Computed values

GaSiCN (R3m, No. 160); r2SCAN meta-GGA; shear modulus of elasticity 154 GPa; modulus of elasticity in tension 372 GPa
zinc germanium nitride (Pmc2_1, No. 26), temperature: 300; HSE06 hybrid DFT; κ_ph at 300 K along the most thermally conductive direction, from the BTE at the HSE06 level 87.99 W m-1 K-1; mean lattice contribution to the thermal conductivity at 300 K with all elements monoisotopic (Boltzmann equation, HSE06) 83.96 W m-1 K-1; τ_4ph⁻¹/τ_tot⁻¹ for heat-carrying phonons at T = 300 K (HSE06, Boltzmann equation) 3.8 %; κ-weighted median phonon MFP (HSE06, BTE, 300 K) 418.3 nm; BTE-calculated a-axis lattice thermal conductivity κ_L at T = 300 K at the HSE06 level 87.99 W m-1 K-1; κ_ph,b (300 K, HSE06 BTE) 62.08 W m-1 K-1
Y5CN4 (I4/mmm, No. 139); r2SCAN meta-GGA; calculated bandgap energy 0.0 eV
Mn5Fe4Sb2Se5 (I4/mmm, No. 139); r2SCAN meta-GGA (remark: the magnetic order is undecided); magnetic moment 0.4 μ_B/atom
Ba4Zr3TiO12 (I4mm, No. 107); r2SCANh; calculated band gap with SOC 3.96 eV; density ρ 6.20 g/cc; formation energy ΔE_cp relative to the most competing phases 10 meV atom⁻¹
RaBaCe2As4 (Imma); r2SCAN+rVV10; density ρ 6.24 g/cc; formation energy ΔE_cp relative to the most competing phases 49 meV atom⁻¹; cohesive energy 4.53 eV per atom
Cu3TeS2 (Imm2), (121) surface; r2SCAN meta-GGA; surface energy per unit area 0.5 J m⁻²
Ti5ZnB4N (Pmmm); r2SCAN meta-GGA; logarithmically averaged phonon energy ħω_log 37.9 meV; electron–phonon coupling constant times mean square phonon energy in r2SCAN 747 meV²